Calculated properties

When Zn at the fcc Rh Σ5 (310)[001] symmetric tilt GB (0.91 nm² per solute atom) is calculated with DFT (r2SCAN) (remark: not checked against measurements), the free-surface segregation energy from a substitutional site in bulk Rh (negative if bound) (solute left where the cleavage finds it) is -0.33 eV.